Computed values

An O atom (in Cl3H3HfO4Ta; bonded to Ta and Hf; accepting an H bond from O) of the adsorbed product of the step Ta-O-H* + HfCl4 → Ta-O-HfCl3* + HCl (earlier: TaCl5 binds at O-H and loses Cl as HCl, then H2O replaces the grafted group's Cl with OH, releasing HCl (four times)) on α-cristobalite SiO$_{2}$ (101) with silanol number α$_{OH}$ = 4.9 nm⁻² (single silanols) (at a coverage of 0.61/nm²) was studied in r2SCAN ΔSCF on r2SCAN+rVV10 geometries (remark: not checked against measurements; the product may have lower forms), where its core-level O 1s binding-energy shift (relative to O bonded to 2 H in gaseous H2O) equals -3.47 eV, its initial-state part of the O 1s shift (relative to O bonded to 2 H in gaseous H2O) equals 0.24 eV and its final-state (screening) part of the O 1s shift (relative to O bonded to 2 H in gaseous H2O) equals -3.71 eV.
The Nb$_{\mathrm{Zr}}$ defect in polar orthorhombic ZrO$_{2}$ was studied in r2SCAN with HSE06 band edges (remark: such peaks were too low in GaN; this method missed its lab check on levels), where its emission peak if radiative (hole capture at charge 0) equals 3.22 eV.
Within r2SCAN meta-GGA, the F_Al–H_i pair (with F off-center) in Al (Fm$\bar{3}$m, cubic) (supercell of 108 sites, d(F–H) = 3.05 Å, no host neighbors in common, CN(F–Al) = 3, CN(H–Al) = 3) is found to have a change in the relaxation volume on pairing of -1.9 Å³, a largest displacement of a host atom of 0.17 Å, a Bader charge of F of -1.05 e, a shortest F-Al distance of 1.95 Å, a displacement of F off the lattice site of 1.54 Å and a Bader charge of H of -0.98 e.
Within r2SCAN+rVV10, the etch step (*O)(*Si)(*SiH)SiF + HF(g) → (*O)(*Si)SiF2 + *SiH2 (HF breaking the Si-Si dimer bond; O inserted in one of its back bonds) on H-terminated Si(100)-(2×1), one H per dimer atom (surface area of 1.18 nm² per cell) (remark: this method missed its lab check on barriers) is found to have an activation barrier (from the adsorbed state) of 1.48 eV, a transition-state energy (relative to the separated reactants) of 1.10 eV and a reverse barrier of 3.04 eV.
Within LAK on r2SCAN geometries, a Zn atom (bonded to 4 O; 3.99 Å from the defect) (the higher in coupling of 2 such) at interstitial H (charge -1; as H on metal; nearest metals Zn at 1.6 Å, Zn at 1.7 Å, Zn at 2.7 Å, Zn at 2.7 Å and Zn at 2.8 Å) in amorphous indium-zinc oxide (1:5 In:Zn) (remark: such values missed their lab check; a learned potential made the glass; usually not the lowest form at this charge) is found to have a quadrupole coupling C_Q of ⁶⁷Zn of 23.9 MHz.
A surface Hf atom (bonded to 4 F and 4 O; 2.2 Å below the adsorbate-free surface's top heavy atom) beside intact adsorbed RuO4 on fluorinated m-HfO$_{2}$($\bar{1}$11) at a coverage of 18.3 F atoms nm⁻² (at a coverage of 0.76/nm²) was studied in r2SCAN ΔSCF on r2SCAN+rVV10 geometries (remark: its lab check passed, but had no case like this; the surface is metastable, as it has a lower form; its calibration, in a metal, may not carry over; a bond of the surface opens; less sure for a transition metal in a compound), where its core-level Hf 4f7/2 binding energy (from the vacuum level of the adsorbate-free surface, calibrated to one measured line) equals 24.84 eV.
Within rev-vdW-DF2, Ge in place of one Rh atom 0.8 Å below the Si-terminated MnP-type RhSi(011) surface (axes b < a < c, Ge relaxes off the site) (remark: this method missed its lab check on pure metals; metastable, as the impurity lies lower away from the site; reference state: a whole plane shifted sideways, so it may depend on the slab's size; reference state: metastable, as a structure with a displaced host atom lies lower) is found to have a segregation energy (from the like site 3.3 Å deep, negative if this site is favored) of -0.98 eV.
the gas-phase dissociative electron attachment e⁻ + Ru(CO)(NH3) → Ru(NH3)⁻ (as loosely held pieces) + CO was studied in r2SCAN-D4//ωB97X-D3(BJ) (remark: not checked against measurements), where its thermochemical threshold energy at 0 K equals 2.58 eV.